Simulation summary

MgB2GeN4 [I-42m] / r²SCAN (remark: doubtful) / me* 0.59 m₀
TiCuGa2 [Cmcm], on the lattice of ScCuGa2 / HSE12 / calculated bandgap energy 0.0 eV
trigonal PbGeSeO6 [No. 149] / RPA@r2SCAN / ΔHf -1.3 eV per atom
monoclinic La4AgSe7 [No. 12] / SevenNet-0 (machine-learned potential) (remark: without LO-TO splitting) / highest optical phonon frequency at Γ 176 cm-1
Mg3Y4Ga [P4/mmm], +1.5% biaxial strain in the (001) plane / r²SCAN / a 3.784 Å / cell parameter along the c axis 14.86 Å / ρ 3.889 g/cc / mean nearest-neighbor separation 3.233 Å / d_min(Mg–first shell) 3.271 Å / distance from Mg to its farthest first-shell neighbor 3.811 Å
orthorhombic ZrCo5 [No. 65] / PBEsol (remark: without LO-TO splitting) / highest optical phonon frequency at Γ 289 cm-1
Pd3In [Pm-3m], +3.6% biaxial strain in the (110) plane / WC / density of states N(E) averaged over approximately EF ± 0.2 eV 0.840 states/eV per atom / mean carrier speed at the Fermi energy 3.432 10⁵ m/s
monoclinic Sn3Si2GeN8 [No. 8], P = 5 GPa / MVS / me* 0.32 m₀
rhombohedral OsNiF6 [No. 148] / AM05 (remark: doubtful: it includes the strain energy of another functional's geometry) / ΔHf -1.6 eV per atom
orthorhombic Sr3SiH2 [No. 63] / HSE06 / calculated bandgap energy 0.8 eV
tetragonal CrCo7 [No. 123], +1.5% (001) biaxial strain / PBEsol (remark: doubtful) / total magnetic moment per atom 1.0 Bohr magnetons per atom
cubic Ba3GaO [No. 221] / MACE-MPA-0 (machine-learned potential) (remark: without LO-TO splitting) / highest optical phonon frequency at Γ 116 cm-1